| formula | space group | system | functional | result |
|---|---|---|---|---|
| Li4PdH4 | P4/mmm | - | r2SCAN | net moment 0.00 μB per atom |
| trigonal Ba3SrNb2O9 | P-3m1, trigonal | - | the Bethe-Salpeter equation (on r²SCAN's bands) | height of the lowest singlet exciton above the lowest triplet 151.8 meV; binding energy of the lowest singlet exciton by the Bethe-Salpeter equation 0.861 eV; height of the first bright exciton above the lowest singlet 161 meV; separation of the lowest singlet from the first that isn't dark 161 meV |
| antiperovskite Lu3InN | Pm-3m, cubic | - | PBEsol | ratio of the highest to the lowest resistivity by direction 1.00; phonon-limited resistivity at 300 K along the best direction 21.10 μΩ cm; resistivity at 300 K of a square wire 8 nm wide 47.6 μΩ cm; Drude lifetime of the electrons at 300 K 20.2 fs; plasma energy in PBEsol 3.39 eV; phonon-limited resistivity at 77 K by Ziman's formula 3.40 μΩ cm |
| tetragonal PbBeGeO4 | I-4, tetragonal | - | PBEsol | volume 13.5 Å³ per atom |
| orthorhombic NaScO2 | Cmme, orthorhombic | - | HSE06 | calculated least direct gap 5.51 eV |
| tetragonal AcOI | P4/nmm, tetragonal | - | r²SCAN, of the electrons alone, at long wavelengths | birefringence 0.081; refractive index 2.078 |
| monoclinic La3Ac3B2N7 | Cm, monoclinic | - | r²SCAN+rVV10 | energy of formation -1.50 eV per atom |
| rhombohedral BiRhO3 | R3c, rhombohedral | - | r2SCAN | bulk modulus 146 GPa |
| trigonal MgCd2As2 | P-3m1, trigonal | - | r²SCAN+rVV10 | density 6.03 g/cm³; energy above competing phases 23 meV/atom; cohesive energy 2.46 eV/atom |
| rhombohedral ScMg4 | R-3m, rhombohedral | - | r2SCAN | net moment 0.00 μB per atom |
| tetragonal Ir2NbGa | I4/mmm, tetragonal | - | r2SCAN | density 15.12 g/cm³; energy above competing phases 21 meV/atom; cohesive energy 6.50 eV/atom; states at Fermi level 0.23 per eV per atom |
| Sc2Zr3S7 | C2/m | - | r²SCAN, from the optical spectrum | plasma energy of the free electrons 4.20 eV |
| orthorhombic ScIrSi | Pnma, orthorhombic | - | r²SCAN, from the optical spectrum | plasma energy of the free electrons 1.92 eV |
| Li2PtSn | F-43m | - | r2SCAN | density 8.68 g/cm³; energy above competing phases -58 meV/atom; cohesive energy 3.71 eV/atom; states at Fermi level 0.32 per eV per atom |
| CuScTeSe | P21/m | - | r2SCAN | electronic permittivity by r2SCAN 10.72 |
| Sr2N | P-3m1 | - | PBEsol | resistivity at 300 K of a square wire 8 nm wide 30.2 μΩ cm |
| orthorhombic NaMgAl(CN2)F4 | Pnma, orthorhombic | gap: HSE06, wavelength: 546, thickness: 500 | r²SCAN with independent particles and HSE06's gap, at long wavelengths | long-wave refractive index by independent particles 1.56; long-wave birefringence by independent particles 0.339 |
| NaAcGeS4 | P21 | - | a switching path (energies and Berry phases in r²SCAN) | ideal switching field 42.5 MV/cm |
| rhombohedral LaAu3In4 | R-3m, rhombohedral | - | r2SCAN | volume 25.4 Å³ per atom |
| MgBe2Cl6 | C222 | - | r2SCAN | calculated least direct gap 6.43 eV |
| Li4ZnO3 | C2 | - | the Bethe-Salpeter equation (on r²SCAN's bands) | binding energy of the lowest singlet exciton by the Bethe-Salpeter equation 0.771 eV; height of the first bright exciton above the lowest singlet 0.000 meV; total oscillator strength of the first bright exciton 1.37 per nm³; best-polarised oscillator strength of the first bright exciton 4.1 per nm³; height of the lowest singlet exciton above the lowest triplet 188.0 meV |
| tetragonal Cs5KAs2 | P4/mmm, tetragonal | - | r²SCAN+rVV10 | density 4.38 g/cm³; energy above competing phases 64 meV/atom; cohesive energy 1.77 eV/atom |
| tetragonal YTe2 | P4/nmm, tetragonal | - | r²SCAN+rVV10 | share of sunlight that a flat surface absorbs 53 %; plasmonic quality −ε1/ε2 at 555 nm 0.00; reflectance at 555 nm 29 %; transmittance of daylight through a film 10 nm thick 60 %; contrast of the reflectance between polarisations at 555 nm 8 points |
| hexagonal Sr2PdSiC6 | P-6m2, hexagonal | - | r2SCAN | net moment 0.00 μB per atom |